Ti2AlN (P63/mmc): theory against experiment

Lattice constant a: calculated: optB86b-vdW 2.978 Å; vdW-DF3-opt2 2.977 Å; BEEF-vdW 2.991 Å; DFT (PBE) 2.995 Å; MS2 2.976 Å; PBE0 2.96 Å; r2SCAN meta-GGA 2.978 Å; HSE06 hybrid DFT 2.961 Å; LAK 2.993 Å; DFT-LDA 2.941 Å; revPBE 3.007 Å; DFT (PBEsol) 2.965 Å; r2SCAN+D4 2.969 Å; optB88-vdW 2.993 Å | experiment: 2.98 Å (MAX phase); 2.989 Å (211 MAX phase)
Lattice thermal conductivity at 300 K: calculated: r2SCAN meta-GGA 39 W/(m K) | experiment: 31 W/(m K) (thermal conductivity, 211 MAX phase, 298 K, lattice part, sample a)